Calculated properties

compound & case & theory & remark & log10 k (k in s⁻¹) at 25 °C, starting from the adsorbed state & log10 k (k in s⁻¹) at 250 °C, starting from the adsorbed state & log10 k (k in s⁻¹) at 600 °C, starting from the adsorbed state \\
\hline
(2×1)-reconstructed Si(100) with OH/H-capped dimers (one of each per dimer), every OH on the same side of the row & etch step (*Si)2(*SiH)Si(OH) + HF(g) + H2O(g) → (*Si)2(*SiH)SiF + H2O(g) + H2O(g) (HF replacing OH, with H2O as the proton's relay), 1.18 nm² cell & transition-state theory on RPBE//r2SCAN+rVV10 & r2SCAN+rVV10 missed its lab check on barriers; a higher saddle may lie on the way; the products lie above the transition state & -3.7 & 2.8 & 6.2 \\